Formula	Space group	System	Method	Remark	Result
a single Ni adatom on monolayer MoSe2	-	-	rev-vdW-DF2	the same calculation in r2SCAN+rVV10 missed its lab check on barriers	lowest hopping diffusion barrier 0.883 eV
amorphous In-Zn oxide (In:Zn = 2:1)	-	Zn atom (bonded to 4 O; 3.81 Å from the defect) at interstitial H (charge -1; as H on metal; nearest metals In at 1.8 Å, In at 1.9 Å, In at 3.0 Å, In at 3.4 Å and Zn at 3.7 Å)	HSE06 on r²SCAN geometries	such values missed their lab check; a learned potential made the glass; usually not the lowest form at this charge; includes a lasting rearrangement of the glass	⁶⁷Zn quadrupolar coupling constant C_Q 14.0 MHz
Ti3AlC–monoclinic HfO2–Ti3AlC junction with all three layers (001)-oriented	-	O atom (bonded to 3 Hf at 2.01 to 2.22 Å; 2.9 Å from the defect's centre; 4.8 Å into the monoclinic HfO2(001) from the electrode's outer plane) at Cl on O's site (2.2 Å into the monoclinic HfO2(001) from the electrode's outer plane) in a stack	r²SCAN ΔSCF	atoms' shifts narrowly missed their lab check; one small model of the interface; the stack's own moments are left out; the shift's zero is unsure by a few tenths of an eV	binding-energy shift of the O 1s photoelectron line from its mean position in defect-free m-HfO2(001) at 3–5.5 Å from the metal -0.32 eV
gaseous Ni(CO)(PF3)	-	name: carbonyl(trifluorophosphine)nickel	ωB97M-V//ωB97X-D3(BJ)	not checked against measurements; unsure, as CCSD(T) disagrees; the double hybrid and the other functionals disagree	ionization energy without geometry relaxation 7.88 eV; first adiabatic ionization energy 7.19 eV
tetragonal Ti-Al compound TiAl	P4/mmm	L10 structure, in uniaxial strain normal to (001), lateral lattice held	r²SCAN	run without spin, though a magnetic state lies lower at the highest stress; past the first instability in r2SCAN	bond distance r_Ti–Al (bond with the largest elongation, ε_tensile = 6%) 2.930 Å; bond distance r_Ti–Al (bond with the largest elongation, ε_tensile = 9%) 2.975 Å; bond distance r_Ti–Al (bond with the largest elongation, ε_tensile = 12%) 3.021 Å; bond distance r_Ti–Al (bond with the largest elongation, ε_tensile = 15%) 3.067 Å; bond distance r_Ti–Al (bond with the largest elongation, ε_tensile = 18%) 3.114 Å; bond distance r_Ti–Al (bond with the largest elongation, ε_tensile = 21%) 3.161 Å
Ru solute diffusion along the fcc-Rh Σ7 (321)/[-111] symmetric tilt GB	-	-	RPBE	the same calculation in r2SCAN missed its lab check; may depend on the cell's width	barrier to ruthenium migration by an interstitial or interstitialcy mechanism along [1-45] 1.49 eV
amorphous Ga-Zn oxide (Ga:Zn = 5:1)	-	O atom (neighbours Ga at 1.84 Å (which has 4 O), Ga at 1.84 Å (4 O), Zn at 2.06 Å (4 O); 2.35 Å from the defect) at an O vacancy (charge +2; the missing O was bonded to 3 Ga and 1 Zn; nearest metals Zn at 2.3 Å, Ga at 2.4 Å, Ga at 2.5 Å, Ga at 2.6 Å and Ga at 3.2 Å)	r²SCAN	not checked against measurements; a learned potential made the glass; includes a lasting rearrangement of the glass; without the cell's charged background, about 0.2 eV higher per unit of positive charge; with the core hole its sign may differ	initial-state contribution to the O 1s binding energy shift from the average over O atoms in the defect-free film 0.32 eV; O 1s BE shift (initial state only, same atom, defective minus pristine) 0.43 eV
YF3(010) facet	-	ligand transfer F* + AlCl(CH3)2 → Cl* + AlF(CH3)2, which hands Cl to a top Y atom (originally bonded to 8 F), 1.66 nm² cell	transition-state theory on HSE06-D3(BJ)//r²SCAN+rVV10	r2SCAN+rVV10 missed its lab check on barriers; a higher saddle may lie on the way; a lower path may exist; the products lie above the transition state	lg(k/s⁻¹) at 150 °C, reactant already adsorbed 8.2; lg(k/s⁻¹) at 250 °C, reactant already adsorbed 9.0; lg(k/s⁻¹) at 350 °C, reactant already adsorbed 9.6
β-Si3N4(0001) with respective NH2 and NH surface densities of 6.0 and 6.0 nm⁻²	-	reaction N-H* + AlHMe2 → N-AlMe2* + H2 (first ligand exchange), 1.50 nm² cell	r²SCAN+rVV10	-	vibrational zero-point contribution to the energy barrier from the adsorbed state -0.14 eV; vibrational zero-point contribution to the saddle-point energy relative to the reactants at infinite separation -0.02 eV; ZPE contribution to the adsorption energy of the intact reactant 0.11 eV; ΔZPVE from isolated reactants to isolated products -0.14 eV
antiferrodistortive SrTiO3	-	Ni-for-Ti substitution, charge -2, spin 1, about C4h symmetry, nucleus: Ni with 6 O at 2.04 Å, part of the defect and with the most spin	r²SCAN on HSE06 geometries	not checked against measurements; some of the distortion may be the host's own	⁶¹Ni quadrupole coupling constant 0.00 MHz
bare GaN(10-10)	-	ordered monolayer of the sulfonic acid C4H10O3S (R-SO3H → RSO3* + H*, R = butyl, H* on a surface anion), 3.04 molecules per nm², 1 per cell	r²SCAN+rVV10 on rev-vdW-DF2 geometries	not checked against measurements	average reaction energy per adsorbate (uncoated surface and gas as reference, negative = favourable) -4.47 eV
amorphous In-Zn oxide (In:Zn = 1:5)	-	O atom (bonded to 4 Zn; 3.44 Å from the defect) at interstitial H (charge -1; as a hydroxyl; nearest metals Zn at 2.4 Å, Zn at 2.5 Å, Zn at 2.7 Å, Zn at 2.8 Å and Zn at 2.8 Å)	HSE06 on r²SCAN geometries	such values missed their lab check; a learned potential made the glass; it may ionize in a larger cell; metals trap two of the electrons, and in HSE06 such forms are almost never as stable as charge +1	¹⁷O quadrupole coupling constant (C_Q) -1.41 MHz
unpassivated Ti(0001) surface	-	reaction N2H4 → NHNH2* + H* (dissociative adsorption), 1.19 nm² cell	r²SCAN+rVV10	r2SCAN+rVV10's magnetism here may be an artefact	change in the transition-state energy on including ZPE, versus separated reactants -0.11 eV; change in the product's energy relative to the separated reactants on including ZPE -0.10 eV
InGaZnO4 (amorphous, surface OH: 6.9 nm⁻²)	-	band of the bend of OH bonded to Ga and In (the 2nd highest in wavenumber of 3 such; one mode per cell) at the reacting site after the step O-H* + O-AlCl2* → (O)2AlCl* + HCl (earlier: AlCl3 monomer binds at O-H and loses Cl as HCl), 1.2 nm² cell	r²SCAN+rVV10	not checked against measurements; one small patch, and a learned potential made the glass; other bonds also changed, which the equation doesn't show; the product may have lower forms	IR intensity per cell from the dynamic dipole normal to the surface 1.4 km/mol
cubic Sc-Al compound ScAl	Pm-3m	Cd-for-Al substitution	RPBE on r²SCAN geometries	not checked against measurements	heat of solution of cadmium (references: bulk Cd and bulk Al) 0.37 eV
cubic Y2O3	-	Bi-for-Y substitution, on the Y site with 6 O neighbours at a mean 2.28 Å, net spin 1 μB at charge -1 and 0 μB at charge -2, in a metastable form at charge -2	r²SCAN	one charge is never the lowest (negative U); the host also self-traps holes; such barriers missed their lab check, and real ones can be far lower	hole capture barrier from Marcus theory (initial charge state -2) 1.57 eV
Fe(110) with an adatom	-	reaction Fe* + CH3COOH(g) → Fe(CH3COO)* + 0.5 H2(g) at the added Fe atom (originally bonded to 4 Fe), 1.44 nm² cell	RPBE//r²SCAN+rVV10	not checked against measurements; a state may be metastable	ΔE_rxn for the ligand-uptake step -0.92 eV
a shorted capacitor of polar (Pca21) Hf0.5Zr0.5O2 (001) between W(110) electrodes	-	8 cation planes thick, ordered alloy, bcc W strained to fit the film, abrupt single-domain model, polarization counted from cubic fluorite, with Ta in place of the metal of the electrode's first plane at its top interface, polarized away from the top interface	RPBE on r²SCAN+rVV10 geometries	the same calculation in HSE06 missed its lab check	Φn (P pointing away from the interface) 1.20 eV; electron SBH at the interface on the head side of the polarization vector 1.82 eV; Schottky barrier for holes ΦBp (P away from the contact) 2.97 eV; hole Schottky barrier height with polarization pointing toward the interface 2.35 eV
hydroxylated wurtzite ZnO(10-10) with 3.0 terminal OH, 3.0 bridging OH and 3.0 H2O per nm²	-	surface O atom (bonded to H and Zn, and to Ga of the adsorbate; accepting an H bond from O; 0.1 Å above the adsorbate-free surface's top heavy atom) beside the adsorbed product of the step O-H* + GaMe3 → O-GaMe2* + CH4, coverage 0.75 per nm²	r²SCAN ΔSCF on r²SCAN+rVV10 geometries	its lab check passed, but had no case like this; the product may have lower forms	O 1s binding energy (referenced to the vacuum level of the adsorbate-free surface, calibrated to one measured line) 536.83 eV; O 1s relative binding energy (substrate line set to zero) 1.88 eV; O 1s BE shift from the substrate line (initial-state part only) 0.60 eV; screening component of the substrate-referenced oxygen 1s binding-energy shift 1.28 eV
transition state for formation of Mo(SiHCl2)I3 and HI from MoI4 and SiH2Cl2 by homogeneous vapor-phase silylation	-	triplet path	ωB97X-V	-	r_H–I (forming bond) 1.84 Å; Mayer bond order of the incipient H···I bond 0.47
uncovered (0001) face of cobalt	-	surface Co atom (bonded to 9 Co, and to Ru of the adsorbate; level with the adsorbate-free surface's top heavy atom; one of 3 alike) beside intact adsorbed RuCp2, coverage 1.19 per nm²	r²SCAN+rVV10	partly dissociated, with a bond stretched by over 18%; at best metastable, as a reacted form is lower	shortest Co–Co bond length 2.41 Å; longest Co-Co bond distance 2.61 Å; Co(surface)-Ru(adsorbate) bond distance 2.44 Å
Fe on Si's site near the interface of pseudomorphic Si0.75Ge0.25 on Si(001)	-	2.1 Å into the Si0.75Ge0.25 from interface 1, at a site bonded to 4 Si	HSE	one site in one model	net magnetic moment (spin only) in charge state -2 4 μB; d_min of the Fe atom (bond to Si, q = -2) 2.364 Å; IAO charge on the iron atom (q = -2) 0.90 e; largest Hirshfeld-projected spin on any one atom, an Fe atom, charge state -2 3.34 μB
N2O adsorbed on the hydroxylated monoclinic HfO2 (001) surface (7.6 bridging OH/nm²)	-	coverage 0.95 per nm², intact	r²SCAN+rVV10	-	min. d(O–Hf), adsorbate O to surface Hf 2.59 Å; largest N-N bond length change, adsorbed minus free molecule -0.007 Å; largest adsorption-induced change in N-O bond length 0.007 Å
cubic CdSe (cadmium selenide)	F-43m	cleavage along the (100) plane, with a stepped cut in a cell of 6.13 × 6.13 Å	PBEsol on rescaled r²SCAN geometries	not checked against measurements; may be of another magnetic state; may depend on the slab's thickness	relaxed work of separation W_sep for the lowest-energy structure found with r2SCAN (both surfaces combined) 0.879 J m⁻²
bare Ge(100), with buckled dimers (p(2×2))	-	surface Ge atom (bonded to 3 Ge, and to N of the adsorbate; 0.6 Å below the adsorbate-free surface's top heavy atom) beside intact adsorbed benzotriazole, coverage 0.78 per nm²	PBEsol ΔSCF on r²SCAN+rVV10 geometries	its lab check passed, but had no case like this; a 3p hole stands in for the 3d one	Ge 3d5/2 binding energy (referenced to the vacuum level of the adsorbate-free surface, calibrated to one measured line) 34.19 eV; Ge 3d5/2 relative binding energy (substrate line set to zero) 0.36 eV
initially bare cubic TaN(100), then modified (added F: 2.6 per nm²)	-	recoil ejection of F from the surface, kick along the outward normal to the F atom, which has 1 F-Ta bond to the surface and is outermost, 0.77 nm² cell at 0 K	r²SCAN+rVV10 on r²SCAN geometries	not checked against measurements	ΔE for removal of neutral F to infinity (all atoms frozen) 6.20 eV
AlH2(dmap) adsorbed on Al/Cu-terminated θ-CuAl2(101)	-	dmap: 1-dimethylamino-2-propoxide	rev-vdW-DF2	a bond is so stretched that an adsorbate may be little more than its pieces	minimum bond length from adsorbed-species aluminum to surface copper 2.37 Å; nearest-neighbour distance from adsorbate Al to surface Al 2.83 Å; minimum bond length from adsorbed-species oxygen to surface aluminum 1.90 Å; minimum bond length from adsorbed-species hydrogen to surface copper 1.71 Å; minimum bond length from adsorbed-species hydrogen to surface aluminum 1.88 Å; r_max(C–C), adsorbate-internal bonds 1.53 Å
Ta-O bond breaking by H3PO4(aq) in Ta2O5 modeled as a TaO(OH)2-OTaO(OH)2 cluster	-	4 further explicit waters, etchant at 1 mol/L, a path on which the metal first binds the new group	PBE0-D3(BJ)/SMD//B3LYP-D4	this method missed its lab check; includes the metal's uptake of water; the metal may hold too few waters; forms with a further bridge, which can be much lower, were left out	free energy of the pre-reaction complex with respect to the isolated reactants at 25 °C -92.1 kJ/mol; free energy of the Ta–O bond-forming transition state TS1 relative to the isolated reactants at 25 °C -56.1 kJ/mol; free energy of intermediate 1 (bond not yet cleaved, new ligand other than water bound to the metal) at 25 °C with respect to the separated reactants -104.6 kJ/mol; free energy of the second transition state (formation of the Ta–O bond) relative to the isolated reactants at 25 °C -73.7 kJ/mol; second-intermediate free energy referenced to the free reactants (bond not yet broken, entering group other than water bonded to the metal, 25 °C) -92.1 kJ/mol; ΔG(TS3, H transfer) vs. separated reactants at 25 °C -65.9 kJ/mol
Cl transfer to the surface (SiCl4* → SiCl3* + Cl*) on the Si-terminated TaSi2(10-12) slab with a preadsorbed Br layer of 6.5 atoms nm⁻²	-	1.53 nm² cell	r²SCAN+rVV10//rev-vdW-DF2	the same calculation in rev-vdW-DF2 missed its lab check on clean surfaces' barriers; the barrier may be too high, as the path starts above the reactants' lowest state; the layer rearranges into a higher form than its reference, and a lower one may exist; DFT didn't follow the whole path	energy barrier for the surface reaction from the adsorbed initial state 2.54 eV; apparent activation energy relative to the gas-phase reactant 2.15 eV; ETS(covered) − ETS(clean), both relative to the gas phase 1.99 eV
the gas-phase dissociative ionization e⁻ + Hf(NMe2)3(NSi2H6) → Hf(NMe2)2(NSi2H6) + NMe2⁺ (rearranged) + 2 e⁻	-	-	B2GP-PLYP-D3(BJ)//ωB97X-D3(BJ)	not checked against measurements	0 K thermochemical threshold energy 9.98 eV
AlN (aluminum nitride)	-	defect pair of a C-for-N substitution and a Sc-for-Al substitution, in its lowest form at each charge	HSE	a doubtful electronic state; its two charges lie on unlike sites or axes; not checked against measurements	(+3/0) charge transition level above the VBM at -1.5% hydrostatic volume change 0.453 eV; (+3/0) charge transition level above the VBM at +1.5% hydrostatic volume change 0.515 eV; ε(+3/0) − E_VBM at -2% biaxial (001) strain 0.606 eV; ε(+3/0) − E_VBM at +2% biaxial (001) strain 0.385 eV; ε(+3/0) − E_VBM for the lowest-energy orientation under [100] uniaxial stress at -1% strain 0.525 eV; ε(+3/0) − E_VBM for the lowest-energy orientation under [100] uniaxial stress at +1% strain 0.471 eV
Cl-modified Al(100) (3.1 Cl nm⁻² added to the bare surface)	-	recoil ejection of AlCl from the surface, kick along the outward normal to the group fragment of 1 Al and 1 Cl as a whole, which has 1 Al-Al and 2 Al-Cl bonds to the surface and whose Al lies 1.87 Å below the highest atom, 1.27 nm² cell at 0 K, one trajectory after a recoil of 5.009 eV	r²SCAN molecular dynamics	-	magnetic moment within the fragment of 1 Al and 1 Cl's atomic spheres (at 14.4 fs) 0.00 μB; magnetic moment within the fragment of 1 Al and 1 Cl's atomic spheres (at 28.84 fs) 0.00 μB; magnetic moment within the fragment of 1 Al and 1 Cl's atomic spheres (at 48.31 fs) 0.00 μB; magnetic moment within the fragment of 1 Al and 1 Cl's atomic spheres (at 69.93 fs) 0.00 μB; magnetic moment within the fragment of 1 Al and 1 Cl's atomic spheres (at 108.89 fs) 0.00 μB; magnetic moment within the fragment of 1 Al and 1 Cl's atomic spheres (at 175.11 fs) 0.00 μB